First-principles data

Formula, Symmetry, Theory, Remark, Lowest optical phonon at the zone centre (negative if imaginary) [cm⁻¹]
CTe2, Pa-3, rev-vdW-DF2, doubtful: the differences between the cells may be largely numerical noise or rounding, -43.16